Calculated properties

Li3SmBi2 (P-3m1), (11-20) surface, 9.4 Å film; PBEsol; average nearest-neighbor distance 2.835 Å; slab thickness between the outermost nuclei 7.415 Å; shortest interatomic distance d_min 2.731 Å
(1 0 0) Al₅NbTi₂ surface (I4/mmm), 9.8 Å thick film; PET-OMat-S (machine-learned potential); γ_surf 1.6 J/m^2
In₈Au₅Sb₂ (Cm), neutral indium vacancy defect (Vac(In)) (site 3 of 8), 45 atoms per supercell; HSE06 (remark: doubtful); N(E) within ~0.4 eV of E_F 0.290 states/eV per atom
Ga4Si2TeSe (I-4); HSE06; theoretical density 4.577 g cm⁻³; average nearest-neighbor distance 2.457 Å; a 5.804 Å; cell length c 11.67 Å; mean bond length at the Te site for 4-fold coordination 2.708 Å; mean bond length at the Se site for 4-fold coordination 2.592 Å
Ga₆Rh₄Sr (P-6m2), neutral hydrogen at an interstitial site (Hᵢ), 33 atoms per supercell; PBEsol; largest displacement magnitude among host-lattice atoms 0.115 Å
(1 1 0) Mn₂CrC surface (Cmcm), 7.6 Å thick film; r2SCAN (remark: doubtful); N(E) within ~0.2 eV of E_F 0.559 states/eV per atom; spin polarization near the Fermi level 13.16 %; highest spin moment of any atom 3.872 Bohr magnetons
(1 1 0) AgPt₂Mo surface (P4/mmm), 7.9 Å thick film; HISS+SOC; N(E) within ~0.2 eV of E_F 0.526 states/eV per atom
CaTiGeO5 (C2/c), P substituting for O (next to 1 Ge), 1 in 20; r2SCAN; a 6.688 Å; cell length b 9.033 Å; cell length c 7.339 Å; mean distance between the dopant and the closest atom 2.164 Å; relative change in volume per atom 4.079 %